Relaxed structures from a DFT study of the reaction O-Ga(NMe2)2* + H2O → O-Ga(NMe2)(OH)* + HNMe2 (co-reactant's ligand exchange; following O-H* + Ga(NMe2)3 → O-Ga(NMe2)2* + HNMe2; the grafted Ga is bonded to one O and one OH of the surface) on hydroxylated rutile SnO2(110), with 4.7 terminal OH and 4.7 bridging OH per nm²

They can include metastable forms and reference structures, such as a clean host or a free molecule. Learned potentials proposed many of the starting structures, and made any amorphous part.

A slab (C4GaH37N2O109Sn48), relaxed in r2SCAN+rVV10 with the first 90 atoms held:
201
Lattice="11.7086 0 0 4.0184 10.9974 0 0 0 32.5" pbc="T T F"
H 0.828 0.143 6.003
H 3.453 1.976 6.006
H 6.062 3.806 6
H 8.692 5.643 6.003
H 11.317 7.475 6.007
H 13.927 9.304 6.001
O 2.922 1.295 6.444
O 5.537 3.125 6.444
O 8.164 4.962 6.444
O 10.786 6.794 6.445
O 13.402 8.622 6.445
O 4.319 10.459 6.444
H 6.565 1.755 6.693
H 9.187 3.588 6.692
H 11.807 5.422 6.694
H 2.718 7.256 6.695
H 5.341 9.089 6.694
H 7.963 10.921 6.693
O 7.095 1.01 7.107
O 9.716 2.843 7.107
O 12.337 4.676 7.109
O 3.249 6.51 7.108
O 5.871 8.343 7.108
O 8.492 10.176 7.108
O 9.669 0.12 8.24
O 12.29 1.953 8.241
O 3.202 3.786 8.242
O 5.824 5.618 8.24
O 8.445 7.452 8.241
O 11.066 9.284 8.242
Sn 2.659 1.777 8.392
Sn 5.279 3.61 8.392
Sn 7.901 5.443 8.391
Sn 10.522 7.275 8.392
Sn 13.143 9.109 8.392
Sn 4.056 10.942 8.392
Sn 8.5 1.793 8.464
Sn 11.122 3.626 8.466
Sn 2.034 5.459 8.466
Sn 4.655 7.292 8.465
Sn 7.277 9.125 8.466
Sn 9.898 10.958 8.466
O 4.719 1.633 8.638
O 7.339 3.466 8.635
O 9.961 5.299 8.638
O 12.582 7.132 8.638
O 3.494 8.965 8.635
O 6.116 10.798 8.637
O 7.262 0.776 9.745
O 9.883 2.609 9.745
O 12.504 4.442 9.746
O 3.417 6.274 9.746
O 6.038 8.107 9.745
O 8.659 9.94 9.746
O 11.658 0.071 10.449
O 5.192 3.738 10.449
O 7.813 5.57 10.449
O 2.571 1.904 10.45
O 10.434 7.403 10.45
O 13.056 9.236 10.45
Sn 1.314 0.911 11.747
O 5.114 1.058 11.712
Sn 3.936 2.744 11.747
O 7.735 2.891 11.712
Sn 6.556 4.577 11.747
O 10.356 4.724 11.713
Sn 9.178 6.41 11.747
O 12.977 6.557 11.713
Sn 11.799 8.243 11.747
O 3.89 8.39 11.713
Sn 14.42 10.076 11.748
O 6.511 10.223 11.714
Sn 7.173 0.904 11.802
Sn 9.794 2.737 11.802
Sn 12.415 4.57 11.802
Sn 3.328 6.403 11.802
Sn 5.949 8.236 11.802
Sn 8.57 10.069 11.802
O 9.226 0.759 11.857
O 11.847 2.592 11.857
O 2.76 4.425 11.858
O 5.381 6.258 11.858
O 8.002 8.091 11.858
O 10.623 9.924 11.857
O 2.657 1.782 13.054
O 5.278 3.615 13.054
O 7.899 5.448 13.054
O 10.52 7.28 13.054
O 13.141 9.114 13.054
O 4.054 10.947 13.054
O 7.135 0.955 13.843
O 9.765 2.791 13.846
O 5.914 8.283 13.849
O 8.535 10.113 13.848
O 12.39 4.621 13.856
O 3.293 6.441 13.855
Sn 5.845 0.008 15.148
Sn 11.707 0 15.1
O 9.647 0.156 15.084
Sn 2.612 1.837 15.1
Sn 8.476 1.838 15.138
O 12.265 1.987 15.079
Sn 5.242 3.668 15.092
O 3.181 3.824 15.105
Sn 7.866 5.502 15.099
O 5.807 5.651 15.098
Sn 10.482 7.337 15.101
O 8.426 7.485 15.088
Sn 13.105 9.168 15.107
O 11.047 9.324 15.1
O 4.667 1.689 15.156
O 7.301 3.521 15.155
Sn 11.102 3.675 15.151
O 9.921 5.353 15.161
Sn 13.709 5.504 15.178
O 12.534 7.187 15.162
Sn 4.625 7.333 15.156
O 3.45 9.018 15.158
Sn 7.246 9.165 15.159
O 6.072 10.85 15.162
O 7.178 0.912 16.437
O 9.81 2.733 16.448
O 12.406 4.557 16.489
O 3.313 6.423 16.466
O 5.96 8.209 16.455
O 8.583 10.057 16.454
O 5.236 3.694 17.143
O 11.669 0.047 17.155
O 2.553 1.885 17.157
O 7.868 5.53 17.166
O 10.46 7.362 17.161
O 13.088 9.202 17.173
O 5.09 1.095 18.331
Sn 3.926 2.759 18.403
O 7.753 2.967 18.439
Sn 6.544 4.606 18.42
O 12.92 6.568 18.437
Sn 11.781 8.267 18.44
O 6.456 10.226 18.413
O 9.185 0.743 18.464
Sn 1.294 0.903 18.452
Sn 7.139 0.957 18.484
Sn 9.788 2.741 18.488
O 2.791 4.429 18.51
O 5.341 6.23 18.461
Sn 3.293 6.445 18.53
Sn 9.175 6.435 18.459
O 8.025 8.12 18.481
Sn 5.948 8.236 18.52
O 3.899 8.445 18.462
Sn 8.55 10.106 18.516
Sn 14.424 10.1 18.466
O 11.841 2.595 18.57
Sn 12.413 4.583 18.572
O 10.312 4.732 18.583
O 10.633 9.96 18.582
O 11.647 0.11 19.814
O 2.719 1.731 19.783
O 5.311 3.578 19.792
O 7.781 5.607 19.825
O 10.443 7.405 19.769
O 13.159 9.074 19.814
H 3.247 0.999 20.202
H 5.832 2.864 20.234
H 7.272 6.335 20.259
H 13.663 8.363 20.278
O 7.02 1.387 20.469
O 3.156 6.783 20.506
O 6.181 7.987 20.507
O 8.336 10.523 20.483
O 9.682 2.406 20.561
O 12.575 4.593 20.572
H 8.765 2.077 20.712
H 10.787 7.022 20.659
H 2.644 6.064 20.907
H 5.338 7.691 20.882
H 7.812 9.82 20.894
H 6.584 0.67 20.95
H 12.534 3.675 20.971
Ga 10.934 1.111 21.266
H 11.892 5.655 21.448
O 11.468 6.476 21.874
H 3.673 9.35 21.946
H 2.007 0.793 21.986
N 12.201 2.266 22.05
N 14.003 10.895 22.285
H 13.799 8.811 22.524
H 10.698 3.618 22.629
H 10.866 6.159 22.552
C 14.555 9.603 22.615
C 1.627 1.568 22.652
H 8.481 1.247 22.857
H 2.447 2.268 22.852
H 12.032 10.538 22.927
C 8.845 0.245 23.092
C 11.56 3.106 23.063
H 12.268 3.865 23.422
H 1.359 1.086 23.605
H 14.932 9.568 23.651
H 11.22 2.535 23.941
H 9.08 0.215 24.169

A slab (C4GaH35N2O108Sn48), relaxed in r2SCAN+rVV10 with the first 90 atoms held:
198
Lattice="11.7086 0 0 4.0184 10.9974 0 0 0 32.5" pbc="T T F"
H 0.828 0.143 6.003
H 3.453 1.976 6.006
H 6.062 3.806 6
H 8.692 5.643 6.003
H 11.317 7.475 6.007
H 13.927 9.304 6.001
O 2.922 1.295 6.444
O 5.537 3.125 6.444
O 8.164 4.962 6.444
O 10.786 6.794 6.445
O 13.402 8.622 6.445
O 4.319 10.459 6.444
H 6.565 1.755 6.693
H 9.187 3.588 6.692
H 11.807 5.422 6.694
H 2.718 7.256 6.695
H 5.341 9.089 6.694
H 7.963 10.921 6.693
O 7.095 1.01 7.107
O 9.716 2.843 7.107
O 12.337 4.676 7.109
O 3.249 6.51 7.108
O 5.871 8.343 7.108
O 8.492 10.176 7.108
O 9.669 0.12 8.24
O 12.29 1.953 8.241
O 3.202 3.786 8.242
O 5.824 5.618 8.24
O 8.445 7.452 8.241
O 11.066 9.284 8.242
Sn 2.659 1.777 8.392
Sn 5.279 3.61 8.392
Sn 7.901 5.443 8.391
Sn 10.522 7.275 8.392
Sn 13.143 9.109 8.392
Sn 4.056 10.942 8.392
Sn 8.5 1.793 8.464
Sn 11.122 3.626 8.466
Sn 2.034 5.459 8.466
Sn 4.655 7.292 8.465
Sn 7.277 9.125 8.466
Sn 9.898 10.958 8.466
O 4.719 1.633 8.638
O 7.339 3.466 8.635
O 9.961 5.299 8.638
O 12.582 7.132 8.638
O 3.494 8.965 8.635
O 6.116 10.798 8.637
O 7.262 0.776 9.745
O 9.883 2.609 9.745
O 12.504 4.442 9.746
O 3.417 6.274 9.746
O 6.038 8.107 9.745
O 8.659 9.94 9.746
O 11.658 0.071 10.449
O 5.192 3.738 10.449
O 7.813 5.57 10.449
O 2.571 1.904 10.45
O 10.434 7.403 10.45
O 13.056 9.236 10.45
Sn 1.314 0.911 11.747
O 5.114 1.058 11.712
Sn 3.936 2.744 11.747
O 7.735 2.891 11.712
Sn 6.556 4.577 11.747
O 10.356 4.724 11.713
Sn 9.178 6.41 11.747
O 12.977 6.557 11.713
Sn 11.799 8.243 11.747
O 3.89 8.39 11.713
Sn 14.42 10.076 11.748
O 6.511 10.223 11.714
Sn 7.173 0.904 11.802
Sn 9.794 2.737 11.802
Sn 12.415 4.57 11.802
Sn 3.328 6.403 11.802
Sn 5.949 8.236 11.802
Sn 8.57 10.069 11.802
O 9.226 0.759 11.857
O 11.847 2.592 11.857
O 2.76 4.425 11.858
O 5.381 6.258 11.858
O 8.002 8.091 11.858
O 10.623 9.924 11.857
O 2.657 1.782 13.054
O 5.278 3.615 13.054
O 7.899 5.448 13.054
O 10.52 7.28 13.054
O 13.141 9.114 13.054
O 4.054 10.947 13.054
O 7.123 0.966 13.84
O 9.75 2.807 13.841
O 12.38 4.638 13.85
O 3.29 6.46 13.855
O 5.91 8.293 13.856
O 8.521 10.12 13.85
Sn 5.836 0.008 15.142
Sn 11.702 0.007 15.102
O 9.644 0.163 15.056
Sn 2.606 1.846 15.1
Sn 8.468 1.839 15.13
O 12.26 1.993 15.056
Sn 5.233 3.676 15.092
Sn 11.098 3.679 15.139
O 3.176 3.83 15.079
Sn 7.856 5.511 15.101
O 5.804 5.655 15.074
Sn 10.477 7.347 15.099
O 8.423 7.489 15.075
Sn 13.102 9.178 15.106
O 11.044 9.328 15.076
O 4.663 1.694 15.173
O 7.295 3.526 15.181
O 9.913 5.36 15.192
Sn 13.712 5.515 15.171
O 12.532 7.195 15.176
Sn 4.629 7.341 15.166
O 3.449 9.024 15.176
Sn 7.239 9.168 15.175
O 6.068 10.857 15.177
O 7.179 0.892 16.432
O 9.817 2.708 16.43
O 12.419 4.542 16.465
O 3.354 6.383 16.467
O 5.979 8.185 16.481
O 8.602 10.032 16.458
O 5.189 3.749 17.148
O 11.639 0.096 17.157
O 2.525 1.938 17.155
O 7.798 5.598 17.174
O 10.425 7.424 17.164
O 13.059 9.266 17.164
O 5.074 1.109 18.294
O 12.927 6.605 18.276
O 6.456 10.263 18.311
Sn 3.902 2.781 18.412
O 7.732 2.967 18.398
Sn 6.519 4.617 18.428
Sn 9.165 6.448 18.438
Sn 11.791 8.285 18.429
O 3.879 8.464 18.393
O 9.155 0.75 18.495
Sn 1.279 0.933 18.457
Sn 7.115 0.963 18.473
Sn 9.778 2.738 18.461
Sn 12.385 4.632 18.531
O 10.275 4.733 18.459
Sn 3.283 6.473 18.529
Sn 8.524 10.127 18.517
Sn 14.42 10.124 18.476
O 11.835 2.643 18.595
O 2.764 4.455 18.597
O 5.346 6.266 18.612
O 8.026 8.123 18.59
Sn 5.931 8.28 18.568
O 10.608 9.95 18.652
O 11.609 0.193 19.823
O 2.715 1.729 19.776
O 5.307 3.57 19.792
O 7.852 5.511 19.816
O 10.569 7.229 19.812
O 13.182 9.059 19.802
H 3.249 0.978 20.179
H 5.833 2.835 20.205
H 13.71 8.31 20.217
H 11.075 6.513 20.266
H 8.278 4.913 20.443
O 6.938 1.435 20.453
O 9.645 2.457 20.544
O 12.293 5.002 20.496
O 2.962 6.888 20.479
O 5.991 8.509 20.538
O 8.259 10.586 20.47
H 8.745 2.101 20.712
H 2.346 6.216 20.819
H 6.426 0.763 20.924
H 7.677 9.913 20.863
H 12.244 4.137 20.979
H 5.246 8.064 20.96
Ga 10.977 1.242 21.317
H 12.336 10.804 21.589
N 12.132 2.541 22.041
H 2.126 1.279 22.067
H 2.442 2.956 22.519
C 12.854 10.544 22.508
N 10.139 0.156 22.561
C 1.714 2.138 22.595
H 10.471 3.707 22.626
H 12.914 9.446 22.551
C 11.418 3.351 23.034
H 12.018 4.231 23.297
H 12.237 10.868 23.362
H 0.168 0.21 23.739
H 1.635 1.868 23.659
H 15.099 9.627 23.685
C 14.923 10.714 23.702
H 11.211 2.801 23.964
H 14.396 10.94 24.641

A slab (C4GaH35N2O108Sn48), relaxed in r2SCAN+rVV10 with the first 90 atoms held:
198
Lattice="11.7086 0 0 4.0184 10.9974 0 0 0 32.5" pbc="T T F"
H 0.828 0.143 6.003
H 3.453 1.976 6.006
H 6.062 3.806 6
H 8.692 5.643 6.003
H 11.317 7.475 6.007
H 13.927 9.304 6.001
O 2.922 1.295 6.444
O 5.537 3.125 6.444
O 8.164 4.962 6.444
O 10.786 6.794 6.445
O 13.402 8.622 6.445
O 4.319 10.459 6.444
H 6.565 1.755 6.693
H 9.187 3.588 6.692
H 11.807 5.422 6.694
H 2.718 7.256 6.695
H 5.341 9.089 6.694
H 7.963 10.921 6.693
O 7.095 1.01 7.107
O 9.716 2.843 7.107
O 12.337 4.676 7.109
O 3.249 6.51 7.108
O 5.871 8.343 7.108
O 8.492 10.176 7.108
O 9.669 0.12 8.24
O 12.29 1.953 8.241
O 3.202 3.786 8.242
O 5.824 5.618 8.24
O 8.445 7.452 8.241
O 11.066 9.284 8.242
Sn 2.659 1.777 8.392
Sn 5.279 3.61 8.392
Sn 7.901 5.443 8.391
Sn 10.522 7.275 8.392
Sn 13.143 9.109 8.392
Sn 4.056 10.942 8.392
Sn 8.5 1.793 8.464
Sn 11.122 3.626 8.466
Sn 2.034 5.459 8.466
Sn 4.655 7.292 8.465
Sn 7.277 9.125 8.466
Sn 9.898 10.958 8.466
O 4.719 1.633 8.638
O 7.339 3.466 8.635
O 9.961 5.299 8.638
O 12.582 7.132 8.638
O 3.494 8.965 8.635
O 6.116 10.798 8.637
O 7.262 0.776 9.745
O 9.883 2.609 9.745
O 12.504 4.442 9.746
O 3.417 6.274 9.746
O 6.038 8.107 9.745
O 8.659 9.94 9.746
O 11.658 0.071 10.449
O 5.192 3.738 10.449
O 7.813 5.57 10.449
O 2.571 1.904 10.45
O 10.434 7.403 10.45
O 13.056 9.236 10.45
Sn 1.314 0.911 11.747
O 5.114 1.058 11.712
Sn 3.936 2.744 11.747
O 7.735 2.891 11.712
Sn 6.556 4.577 11.747
O 10.356 4.724 11.713
Sn 9.178 6.41 11.747
O 12.977 6.557 11.713
Sn 11.799 8.243 11.747
O 3.89 8.39 11.713
Sn 14.42 10.076 11.748
O 6.511 10.223 11.714
Sn 7.173 0.904 11.802
Sn 9.794 2.737 11.802
Sn 12.415 4.57 11.802
Sn 3.328 6.403 11.802
Sn 5.949 8.236 11.802
Sn 8.57 10.069 11.802
O 9.226 0.759 11.857
O 11.847 2.592 11.857
O 2.76 4.425 11.858
O 5.381 6.258 11.858
O 8.002 8.091 11.858
O 10.623 9.924 11.857
O 2.657 1.782 13.054
O 5.278 3.615 13.054
O 7.899 5.448 13.054
O 10.52 7.28 13.054
O 13.141 9.114 13.054
O 4.054 10.947 13.054
O 7.131 0.964 13.847
O 9.743 2.811 13.847
O 3.268 6.471 13.848
O 5.906 8.3 13.841
O 8.535 10.134 13.846
O 12.365 4.644 13.854
O 12.26 1.995 15.039
O 3.174 3.838 15.042
O 8.415 7.493 15.049
Sn 11.704 0.021 15.106
O 9.652 0.167 15.058
Sn 2.61 1.851 15.097
Sn 5.222 3.68 15.115
Sn 7.847 5.512 15.101
O 5.793 5.661 15.055
Sn 4.617 7.341 15.127
Sn 10.472 7.343 15.095
Sn 7.251 9.179 15.136
Sn 13.099 9.186 15.095
O 11.041 9.325 15.067
Sn 5.845 0.011 15.164
O 4.672 1.696 15.171
Sn 8.468 1.848 15.152
O 7.281 3.53 15.191
Sn 11.089 3.676 15.16
O 9.904 5.36 15.192
Sn 13.706 5.512 15.175
O 12.533 7.199 15.185
O 3.452 9.032 15.184
O 6.068 10.854 15.172
O 7.21 0.855 16.441
O 5.976 8.193 16.429
O 9.823 2.694 16.457
O 12.442 4.523 16.466
O 3.377 6.381 16.461
O 8.577 10.027 16.464
O 2.533 1.949 17.122
O 10.384 7.443 17.145
O 13.066 9.288 17.146
O 11.666 0.12 17.174
O 5.11 3.791 17.183
O 7.745 5.635 17.162
O 7.672 2.939 18.245
O 12.942 6.634 18.226
O 5.064 1.105 18.29
O 10.306 4.784 18.319
Sn 6.509 4.597 18.433
Sn 9.147 6.436 18.436
Sn 5.944 8.276 18.448
Sn 11.772 8.285 18.39
O 3.895 8.463 18.405
Sn 14.407 10.143 18.436
O 6.466 10.249 18.435
Sn 1.305 0.998 18.472
Sn 7.123 0.963 18.493
Sn 3.858 2.759 18.499
Sn 9.734 2.806 18.525
Sn 12.369 4.638 18.535
Sn 3.274 6.478 18.523
Sn 8.532 10.145 18.538
O 9.195 0.792 18.637
O 11.787 2.649 18.645
O 2.739 4.496 18.644
O 7.985 8.104 18.633
O 10.627 9.951 18.559
O 5.362 6.303 18.726
O 2.632 1.788 19.754
O 5.315 3.57 19.823
O 7.916 5.392 19.803
O 10.548 7.258 19.788
O 13.145 9.09 19.775
O 4.054 10.931 19.809
H 5.844 2.817 20.215
H 8.439 4.632 20.209
H 11.083 6.502 20.193
H 13.617 8.318 20.193
O 6.864 1.385 20.46
O 9.353 3.198 20.471
O 12.089 5.156 20.465
O 2.799 6.82 20.479
O 8.625 10.31 20.545
O 5.855 8.569 20.569
H 6.242 0.719 20.801
H 8.714 2.541 20.788
H 12.921 5.546 20.781
H 8.974 9.469 20.868
H 3.416 7.343 21.011
H 5.736 7.725 21.02
H 2.571 0.736 21.189
Ga 4.78 10.002 21.214
H 12.313 1.94 21.587
H 13.746 10.55 21.907
N 1.982 0.377 21.97
C 1.166 1.532 22.425
N 3.586 9.195 22.359
C 14.052 9.868 22.701
H 7.448 10.027 22.663
H 1.82 2.31 22.819
H 13.243 9.138 22.832
C 6.852 10.848 23.052
H 0.478 1.204 23.205
H 5.003 7.864 23.186
H 3.502 0.634 23.415
C 4.046 8.334 23.432
H 3.323 7.529 23.62
H 14.134 10.441 23.639
H 6.222 10.506 23.874
H 4.182 8.874 24.384

A slab (C4GaH35N2O108Sn48), relaxed in r2SCAN+rVV10 with the first 90 atoms held:
198
Lattice="11.7086 0 0 4.0184 10.9974 0 0 0 32.5" pbc="T T F"
H 0.828 0.143 6.003
H 3.453 1.976 6.006
H 6.062 3.806 6
H 8.692 5.643 6.003
H 11.317 7.475 6.007
H 13.927 9.304 6.001
O 2.922 1.295 6.444
O 5.537 3.125 6.444
O 8.164 4.962 6.444
O 10.786 6.794 6.445
O 13.402 8.622 6.445
O 4.319 10.459 6.444
H 6.565 1.755 6.693
H 9.187 3.588 6.692
H 11.807 5.422 6.694
H 2.718 7.256 6.695
H 5.341 9.089 6.694
H 7.963 10.921 6.693
O 7.095 1.01 7.107
O 9.716 2.843 7.107
O 12.337 4.676 7.109
O 3.249 6.51 7.108
O 5.871 8.343 7.108
O 8.492 10.176 7.108
O 9.669 0.12 8.24
O 12.29 1.953 8.241
O 3.202 3.786 8.242
O 5.824 5.618 8.24
O 8.445 7.452 8.241
O 11.066 9.284 8.242
Sn 2.659 1.777 8.392
Sn 5.279 3.61 8.392
Sn 7.901 5.443 8.391
Sn 10.522 7.275 8.392
Sn 13.143 9.109 8.392
Sn 4.056 10.942 8.392
Sn 8.5 1.793 8.464
Sn 11.122 3.626 8.466
Sn 2.034 5.459 8.466
Sn 4.655 7.292 8.465
Sn 7.277 9.125 8.466
Sn 9.898 10.958 8.466
O 4.719 1.633 8.638
O 7.339 3.466 8.635
O 9.961 5.299 8.638
O 12.582 7.132 8.638
O 3.494 8.965 8.635
O 6.116 10.798 8.637
O 7.262 0.776 9.745
O 9.883 2.609 9.745
O 12.504 4.442 9.746
O 3.417 6.274 9.746
O 6.038 8.107 9.745
O 8.659 9.94 9.746
O 11.658 0.071 10.449
O 5.192 3.738 10.449
O 7.813 5.57 10.449
O 2.571 1.904 10.45
O 10.434 7.403 10.45
O 13.056 9.236 10.45
Sn 1.314 0.911 11.747
O 5.114 1.058 11.712
Sn 3.936 2.744 11.747
O 7.735 2.891 11.712
Sn 6.556 4.577 11.747
O 10.356 4.724 11.713
Sn 9.178 6.41 11.747
O 12.977 6.557 11.713
Sn 11.799 8.243 11.747
O 3.89 8.39 11.713
Sn 14.42 10.076 11.748
O 6.511 10.223 11.714
Sn 7.173 0.904 11.802
Sn 9.794 2.737 11.802
Sn 12.415 4.57 11.802
Sn 3.328 6.403 11.802
Sn 5.949 8.236 11.802
Sn 8.57 10.069 11.802
O 9.226 0.759 11.857
O 11.847 2.592 11.857
O 2.76 4.425 11.858
O 5.381 6.258 11.858
O 8.002 8.091 11.858
O 10.623 9.924 11.857
O 2.657 1.782 13.054
O 5.278 3.615 13.054
O 7.899 5.448 13.054
O 10.52 7.28 13.054
O 13.141 9.114 13.054
O 4.054 10.947 13.054
O 7.128 0.959 13.845
O 9.754 2.799 13.844
O 12.384 4.631 13.852
O 3.29 6.453 13.854
O 5.913 8.289 13.853
O 8.53 10.117 13.851
Sn 5.84 0.009 15.149
Sn 11.704 0.004 15.103
O 9.647 0.16 15.07
Sn 2.608 1.842 15.101
Sn 8.471 1.837 15.137
O 12.263 1.989 15.07
Sn 5.236 3.672 15.093
Sn 11.098 3.676 15.141
O 3.177 3.827 15.093
Sn 7.861 5.505 15.097
O 5.805 5.653 15.084
Sn 10.479 7.344 15.099
O 8.424 7.488 15.082
Sn 13.105 9.174 15.106
O 11.045 9.327 15.092
O 4.664 1.692 15.167
O 7.296 3.522 15.171
O 9.918 5.358 15.178
Sn 13.709 5.512 15.172
O 12.532 7.193 15.171
Sn 4.628 7.336 15.157
O 3.452 9.021 15.172
Sn 7.244 9.169 15.164
O 6.07 10.854 15.176
O 7.178 0.897 16.442
O 9.816 2.716 16.437
O 12.416 4.541 16.471
O 3.337 6.403 16.463
O 5.973 8.198 16.468
O 8.585 10.052 16.462
O 5.203 3.722 17.148
O 11.657 0.073 17.164
O 2.543 1.908 17.163
O 7.826 5.564 17.161
O 10.433 7.407 17.165
O 13.079 9.244 17.169
O 5.085 1.106 18.326
O 12.926 6.597 18.295
Sn 3.911 2.774 18.418
O 7.734 2.971 18.411
Sn 6.528 4.612 18.422
Sn 9.163 6.439 18.44
Sn 11.791 8.277 18.427
O 6.447 10.239 18.401
O 9.175 0.753 18.474
Sn 1.284 0.927 18.46
Sn 7.132 0.956 18.489
Sn 9.774 2.752 18.472
Sn 12.388 4.622 18.54
O 10.278 4.737 18.475
O 5.325 6.242 18.518
Sn 3.279 6.463 18.523
O 8.041 8.132 18.545
Sn 5.945 8.248 18.535
O 3.899 8.464 18.458
Sn 8.535 10.127 18.523
Sn 14.42 10.12 18.482
O 11.837 2.631 18.603
O 2.765 4.442 18.58
O 10.618 9.945 18.634
O 11.639 0.157 19.83
O 2.716 1.73 19.791
O 5.307 3.58 19.798
O 7.791 5.594 19.817
O 10.554 7.242 19.815
O 13.168 9.058 19.81
H 3.246 0.99 20.202
H 5.83 2.864 20.236
H 13.693 8.317 20.228
H 7.301 6.307 20.285
H 11.043 6.53 20.288
O 7.015 1.405 20.469
O 9.653 2.458 20.537
O 12.327 4.985 20.506
O 3.002 6.844 20.483
O 6.17 8.052 20.525
O 8.311 10.556 20.488
H 8.744 2.109 20.692
H 2.385 6.171 20.822
H 5.329 7.78 20.918
H 7.786 9.855 20.903
H 6.593 0.689 20.963
H 12.29 4.127 20.992
Ga 10.944 1.214 21.264
H 3.625 9.42 21.914
H 2.05 1.134 22.061
N 12.115 2.461 22.06
N 13.997 10.994 22.276
H 10.519 3.742 22.576
H 13.77 8.923 22.572
C 14.543 9.702 22.612
C 1.577 1.875 22.705
H 8.544 1.397 22.9
H 2.322 2.651 22.921
C 11.393 3.28 23.038
H 12.08 10.703 23.089
C 8.912 0.401 23.155
H 12.047 4.083 23.4
H 14.964 9.683 23.632
H 1.327 1.384 23.659
H 11.065 2.707 23.921
H 9.229 0.418 24.211
